Computed values

Ba2S3 [Cmc21] by PBEsol -> E_f -1.68 eV atom⁻¹
Cu2PbSTeSe [P21] by r2SCAN -> E_f -0.24 eV atom⁻¹
Cd3Zn4S7 [R3m] by mBEEF (remark: doubtful: it includes the strain energy of another functional's geometry) -> E_f -0.80 eV atom⁻¹
SrZnInGe2 [Imm2] by optB88-vdW -> E_f -0.28 eV atom⁻¹